Substitutional Cr on the Nb site at the 1/2⟨111⟩ screw dislocation in Nb (Im3̄m) (slip vector 1/2⟨111⟩, line sense along ⟨111⟩, one defect per 8.5 Å of dislocation length) was studied in RPBE on PBEsol geometries (remark: the same calculation in r2SCAN missed its lab check in other metals; only the best place tried, as it's hardly bound or is repelled), where its defect–dislocation interaction energy, with attraction counted as positive equals 0.03 eV. Cu substituting for Ga at a mixed (a+c) threading dislocation in GaN (P6₃mc) (b = 1/3⟨11-23⟩, line direction [0001], slip plane (11̄00), lowest-energy core found, one defect every 10.4 Å along the line) was studied in dielectric-dependent r2SCAN hybrid on r2SCAN geometries (remark: the same calculation in r2SCAN missed its lab check in Si; may not be converged with the cell's size), where its dislocation binding energy of the defect with charge -1, positive if attractive equals 1.95 eV. Within r²SCAN, substitutional Mn on the Ge site at the 30° Shockley partial dislocation in Ge (Fd3̄m) (Burgers vector 1/6⟨112⟩, line along ⟨110⟩, glide plane (111), core structure: glide set, with its core atoms paired along the line, one defect per 16.1 Å of line) (remark: this method missed its lab check in Si) is found to have a segregation energy to the dislocation with EF at VBM + 0.09 eV, sign chosen so that positive means attraction of 0.87 eV and a segregation energy to the dislocation with EF at VBM + 0.23 eV, sign chosen so that positive means attraction of 0.91 eV. Ti on Ga's site at the Ga core of the Lomer edge dislocation in GaAs (F-43m) (Burgers vector 1/2⟨110⟩, line along ⟨110⟩, glide plane (001), core structure: 5/7 ring, one defect per 16.0 Å of line) was studied in r²SCAN (remark: this method missed its lab check in Si; may be much too strong, as the cell's other dislocations add to the shear; the clean dislocation would itself be charged; the crystal between the cell's cores is strongly sheared), where its dislocation binding energy of the defect with charge 0, positive if attractive equals 0.51 eV. Substitutional Si on the In site at the P core of the Lomer edge dislocation in InP (F4̄3m) (Burgers vector 1/2⟨110⟩, line along ⟨110⟩, glide plane (001), core structure: 5/7 ring, one defect per 16.7 Å of line) was studied in r²SCAN (remark: this method missed its lab check in Si; includes the potential of a charged line, which depends on the cell; the crystal between the cell's cores is strongly sheared), where its segregation energy to the dislocation with EF at VBM + 0.37 eV, sign chosen so that positive means attraction equals 0.82 eV and its segregation energy to the dislocation with EF at VBM + 0.61 eV, sign chosen so that positive means attraction equals 0.82 eV. 90° Shockley partial dislocation with an Si interstitial in Si (Fd3̄m) (Burgers vector 1/6⟨112⟩, line along ⟨110⟩, glide plane (111), core structure: glide set, with the single-period reconstruction, one defect per 15.4 Å of line) was studied in dielectric-dependent r2SCAN hybrid on r2SCAN geometries (remark: the same calculation in r2SCAN missed its lab check; may include the metastable core's own relaxation), where its Eb to the dislocation (Eb > 0 attractive), EF at midgap, q_core = 0, q_bulk = +2 equals 2.09 eV. Within r2SCAN on RPBE geometries, Nb on Ni's site at the 1/2⟨110⟩ edge dislocation in Ni (Fm-3m) (Burgers vector 1/2⟨110⟩, line along ⟨112⟩, glide plane (111), one defect per 8.7 Å of line) (remark: this method missed its lab check) is found to have a defect–dislocation interaction energy, with attraction counted as positive of 0.63 eV. Within HSE06 on r2SCAN geometries, substitutional Mg on the Si site at the C core of the basal 30° Shockley partial dislocation in SiC (P6₃mc) (4H polytype, Burgers vector 1/3⟨1-100⟩, line along ⟨11-20⟩, glide plane (0001), core structure: glide set, with its core atoms paired along the line, one defect per 12.3 Å of line) (remark: the same calculation in r2SCAN missed its lab check in Si) is found to have a segregation energy to the dislocation with EF at VBM + 0.46 eV, sign chosen so that positive means attraction of 1.66 eV and a segregation energy to the dislocation with EF at VBM + 2.39 eV, sign chosen so that positive means attraction of 0.76 eV. Within HSE06 on r2SCAN geometries, interstitial Na at the 30° Shockley partial in C (Fd-3m) (Burgers vector 1/6⟨112⟩, line along ⟨110⟩, glide plane (111), core structure: glide set, with its core atoms paired along the line, one defect per 10.1 Å of line) (remark: the same calculation in r2SCAN missed its lab check in Si) is found to have a segregation energy to the dislocation with EF at VBM + 0.07 eV, sign chosen so that positive means attraction of 9.17 eV and a segregation energy to the dislocation with EF at VBM + 5.13 eV, sign chosen so that positive means attraction of 9.82 eV. Within r2SCAN on PBEsol geometries, Sb on Ta's site at the 1/2⟨111⟩ screw dislocation in Ta (Im-3m) (Burgers vector 1/2⟨111⟩, line along ⟨111⟩, one defect per 8.5 Å of line) (remark: this method missed its lab check) is found to have a defect–dislocation interaction energy, with attraction counted as positive of 0.22 eV. Within r²SCAN, Cd on Al's site at the Al core of the 90° Shockley partial in AlSb (F-43m) (Burgers vector 1/6⟨112⟩, line along ⟨110⟩, glide plane (111), core structure: glide set, with the double-period reconstruction, one defect per 17.5 Å of line) (remark: this method missed its lab check in Si; includes the potential of a charged line, which depends on the cell) is found to have a segregation energy to the dislocation with EF at VBM + 0.31 eV, sign chosen so that positive means attraction of 0.68 eV and a segregation energy to the dislocation with EF at VBM + 0.85 eV, sign chosen so that positive means attraction of 0.07 eV. The S interstitial at a ⟨100⟩ edge dislocation in W (Im3̄m) (⟨100⟩(011) slip system, dislocation line along ⟨011⟩, one defect every 8.9 Å along the dislocation) was studied in GGA-PBEsol (remark: the same calculation in r2SCAN missed its lab check), where its defect–dislocation interaction energy, with attraction counted as positive equals 7.87 eV. In on B's site at the As core of the 30° Shockley partial in BAs (F-43m) (Burgers vector 1/6⟨112⟩, line along ⟨110⟩, glide plane (111), core structure: glide set, with its core atoms paired along the line, one defect per 13.5 Å of line) was studied in HSE06 on r2SCAN geometries (remark: the same calculation in r2SCAN missed its lab check in Si), where its segregation energy to the dislocation with EF at VBM + 0.12 eV, sign chosen so that positive means attraction equals 1.29 eV and its segregation energy to the dislocation with EF at VBM + 1.16 eV, sign chosen so that positive means attraction equals 1.29 eV. Within r2SCAN on PBEsol geometries, the Mo interstitial at a ⟨100⟩ edge dislocation in Mo (Im3̄m) (⟨100⟩(011) slip system, dislocation line along ⟨011⟩, one defect every 8.9 Å along the dislocation) (remark: this method missed its lab check in other metals; may not be converged with the cell's size) is found to have a defect–dislocation interaction energy, with attraction counted as positive of 8.31 eV. Within HSE06 on r2SCAN geometries, Be_Al substitutional defect in the Al core of a 60° full dislocation in AlAs (F4̄3m) (Burgers vector 1/2⟨110⟩, line along ⟨110⟩, glide plane (111), core structure: glide set, with a 5/7 ring and a single period, one defect per 16.1 Å of line) (remark: the same calculation in r2SCAN missed its lab check in Si; includes the potential of a charged line, which depends on the cell) is found to have a dislocation binding energy of the defect with charge -1, positive if attractive of 0.47 eV. Within HSE06 on r2SCAN geometries, Ge_Sb at the Ga core of the 90° Shockley partial dislocation in GaSb (F4̄3m) (Burgers vector 1/6⟨112⟩, line along ⟨110⟩, glide plane (111), core structure: glide set, with the double-period reconstruction, one defect per 17.3 Å of line) (remark: the same calculation in r2SCAN missed its lab check in Si; only the best place tried, as it's hardly bound or is repelled; includes the potential of a charged line, which depends on the cell; an electronic state is unsure) is found to have a dislocation binding energy of the defect with charge -1, positive if attractive of -0.18 eV. Within r²SCAN, Mg interstitial at the perfect 1/3⟨11-20⟩(0001) screw dislocation in AlN (P6₃mc) (Burgers vector 1/3⟨11-20⟩, line along ⟨11-20⟩, core structure: shuffle set, in the middle of a six-membered ring, one defect per 12.4 Å of line) (remark: this method missed its lab check in Si; the core shifts or is rebuilt, so it depends on the defects' spacing) is found to have an Eb to the dislocation (Eb > 0 attractive), EF at midgap, q_core = +1, q_bulk = +2 of 2.33 eV, a dislocation binding energy of the defect with charge +2, positive if attractive of 1.51 eV, a dislocation binding energy of the defect with charge +1, positive if attractive of 4.72 eV, a dislocation binding energy of the defect with charge 0, positive if attractive of 5.94 eV and a dislocation binding energy of the defect with charge -2, positive if attractive of 6.77 eV. Within r²SCAN, interstitial H at the Ga core of the 30° Shockley partial in GaP (F-43m) (Burgers vector 1/6⟨112⟩, line along ⟨110⟩, glide plane (111), core structure: glide set, with its core atoms paired along the line, one defect per 15.4 Å of line) (remark: this method missed its lab check in Si; includes the potential of a charged line, which depends on the cell) is found to have a dislocation binding energy of the defect with charge +1, positive if attractive of 1.65 eV. V_Te at the Cd core of the 30° Shockley partial dislocation in CdTe (F4̄3m) (Burgers vector 1/6⟨112⟩, line along ⟨110⟩, glide plane (111), core structure: glide set, unreconstructed, one defect per 18.5 Å of line) was studied in dielectric-dependent r2SCAN hybrid on r2SCAN geometries (remark: the same calculation in r2SCAN missed its lab check in Si), where its Eb to the dislocation (Eb > 0 attractive), EF at midgap, q_core = 0, q_bulk = +2 equals 0.09 eV. Within RPBE on PBEsol geometries, Ta_Pt at the 60° 1/2⟨110⟩ dislocation in Pt (Fm3̄m) (b = 1/2⟨110⟩, line direction ⟨110⟩, slip plane (111), defect spacing of 8.3 Å along the line) (remark: the same calculation in r2SCAN missed its lab check in other metals) is found to have a defect–dislocation interaction energy, with attraction counted as positive of 0.08 eV.